Task: estimate the r²SCAN+rVV10 result for a surface Hf atom (bonded to 6 O, and to N of the adsorbate; 1.5 Å below the adsorbate-free surface's top heavy atom; one of 2 alike) beside intact adsorbed SiH2(NEt2)2 on surface-hydroxylated m-HfO2(-111) (2.3 OH_t and 2.3 OH_br per nm²) (surface coverage 0.57 nm⁻²).
Answer: shortest Hf–O bond 2.01 Å, max. Hf-O bond distance 2.33 Å and Hf–N(ads) bond length 2.33 Å

Q: What does r²SCAN+rVV10 give for cubic rocksalt (B1) GaN with magnesium and tungsten substituting 12.5% and 4.17% of the cations, respectively (zero pressure, one Ga40Mg6W2N48 SQS)?
A: The average QTAIM atomic charge of Ga is 1.75 e, the average QTAIM atomic charge of Mg is 1.72 e, the average QTAIM atomic charge of W is 2.62 e and the average QTAIM atomic charge of N is -1.78 e.

Q: What does HSE06 give for Zn replacing Ga neighboring S replacing O in monoclinic gallium sesquioxide (most stable geometry for each charge state) (remark: not checked against measurements)?
A: The ΔE_form at ε_vol = -1.5% (hydrostatic), q = -1, E_F at VBM is 226 meV, the ΔE_form at ε_vol = +1.5% (hydrostatic), q = -1, E_F at VBM is -221 meV, the change in defect formation energy at -2% biaxial strain in the (001) plane for charge state -1, with the Fermi level at the VBM is 330 meV, the change in defect formation energy at +2% biaxial strain in the (001) plane for charge state -1, with the Fermi level at the VBM is -437 meV, the formation energy relative to the unstrained crystal at -1% strain under [100] uniaxial stress, charge -1, Fermi energy at the valence band edge is 16 meV and the formation energy relative to the unstrained crystal at +1% strain under [100] uniaxial stress, charge -1, Fermi energy at the valence band edge is -18 meV.

Task: estimate the r2SCAN result for an O atom (bonded to 1 In and 2 Ga; 2.03 Å from the defect) at interstitial H (charge -1; as a hydroxyl; nearest metals In at 2.6 Å, Ga at 2.8 Å, In at 2.9 Å, Ga at 3.0 Å and In at 3.1 Å) in amorphous In-Ga-Zn oxide (In:Ga:Zn = 2:3:1) (remark: not checked against measurements; a learned potential made the glass; metals trap two of the electrons, and in HSE06 such forms are almost never as stable as charge +1; includes a lasting rearrangement of the glass; without the cell's charged background, about 0.2 eV higher per unit of positive charge; with the core hole its sign may differ).
Answer: initial-state oxygen 1s core-electron binding energy minus its mean value in the film without defects 0.09 eV and initial-state chemical shift of the O 1s XPS binding energy from the same atom's defect-free value 0.60 eV

Task: estimate the DD-PBE0 on HSE06 geometries result for Mn on Si's site in zinc-blende SiGe (space group F-43m) (an ordered alloy, charge -1, spin 2, about Cs symmetry, nucleus: Ge with 3 Si at 2.37 to 2.38 Å and 1 Mn at 2.46 Å, 2.46 Å from the atom with the most spin) (remark: may be spin-contaminated; the isotropic part lacks core polarization).
Answer: isotropic hyperfine coupling A_iso of the ⁷³Ge nucleus 3.89 MHz and ⁷³Ge axial hyperfine parameter b (defined by A∥ = a + 2b) 0.01 MHz

Q: What does r²SCAN with a full core hole give for an O atom (of a hydroxyl; neighbours Ga at 2.19 Å (which has 6 O), In at 2.25 Å (5 O), In at 2.31 Å (6 O); H at 0.971 Å; 0.97 Å from the defect) at interstitial H (charge +1; as a hydroxyl; nearest metals Ga at 2.5 Å, In at 2.6 Å, Ga at 2.6 Å, In at 2.6 Å and Ga at 2.7 Å) in amorphous In-Ga mixed oxide with a molar In-to-Ga ratio of 1:5 (broadening of 1 eV, energy axis shifted so the ZnO peak matches experiment) (remark: such values missed their lab check; a learned potential made the glass)?
A: The O K-edge absorption threshold (taken at a cross-section of 0.25 Mb) is 533.36 eV, the O K-edge XAS centroid (528–548 eV) is 539.08 eV, the O K-edge XAS peak position (1st of 4 peaks) is 535.7 eV, the position of the 2nd of 4 oxygen K-edge absorption peaks is 538.8 eV, the O K-edge photoabsorption peak location (no. 3 of 4) is 542.2 eV and the position of the 4th of 4 absorption peaks at the O K edge is 546.4 eV.

Task: estimate the r2SCAN result for Ru substituted for Si at the (101) twin boundary in TiSi2 (C54 structure) (solute density 1.24 per nm², axis labels chosen so that a < b < c).
Answer: smallest distance between an ruthenium atom and any silicon atom 2.29 Å, smallest distance between an ruthenium atom and any titanium atom 2.66 Å, Bader charge on the ruthenium solute -1.42 e and increase in normal expansion over the pure, solute-free grain boundary 0.03 Å

Task: estimate the r²SCAN-D4//ωB97X-D3(BJ) result for the gas-phase silylation CuI + SiHCl3 → Cu(SiCl3) + HI (remark: not checked against measurements; the saddle lies below the separated products).
Answer: ΔH‡(298 K) relative to separated reactants on the singlet surface 16.8 kJ mol⁻¹

Q: What does HSE06 on r²SCAN geometries give for an O atom (bonded to 3 Ga; to 3 Ga and 1 Zn without the defect; 2.67 Å from the defect) at an O vacancy (charge +2; the missing O was bonded to 3 Ga; nearest metals Ga at 2.1 Å, Ga at 2.1 Å, Ga at 2.6 Å, Ga at 2.8 Å and Zn at 2.9 Å) in amorphous Ga-Zn mixed oxide with a molar Ga-to-Zn ratio of 2:1 (remark: such values missed their lab check; a learned potential made the glass)?
A: The ¹⁷O QCC (C_Q) is 6.51 MHz.

Q: What does r2SCAN give for an In atom (with a share of the trapped electrons; neighbours O at 2.13, 2.18, 2.18 and 2.31 Å; nearest metal In at 2.78 Å; 2.52 Å from the defect) at interstitial H (charge -1; as a hydroxyl; nearest metals In at 2.5 Å, In at 2.5 Å, In at 2.7 Å, Zn at 2.8 Å and In at 2.9 Å) in amorphous In-Zn mixed oxide with a molar In-to-Zn ratio of 1:1 (remark: such values missed their lab check, which had only other elements; a learned potential made the glass; it may ionize in a larger cell; metals trap two of the electrons, and in HSE06 such forms are almost never as stable as charge +1)?
A: The nuclear quadrupole interaction constant C_Q(¹¹⁵In) is -233 MHz and the EFG asymmetry parameter η is 0.79.

Task: estimate the HISS result for S at a substitutional site neighboring Al at a substitutional site in α-germanium (total magnetization (μB): 1 for q = 0, 0 for q = -1) (remark: it has rearranged away from the named sites).
Answer: mass-weighted lattice relaxation ΔQ between the 0 and -1 charge states 5.81 amu^½ Å and largest atomic displacement between the 0 and -1 charge states 0.67 Å

Task: estimate the r²SCAN + transition-state theory with a kT/h prefactor result for a Si DB backed by three O atoms near the Si(110)/SiO2 interface (4.3 Å into the amorphous SiO2 from interface 2, total charge 0, reaction: Si-H + HF → Si-F + H2) (remark: one path at one site in one model; not checked against measurements).
Answer: log10 of the backward rate constant in s⁻¹, including ZPE correction, at 125 °C -20.3 and log10 of the backward rate constant in s⁻¹, including ZPE correction, at 400 °C -6.5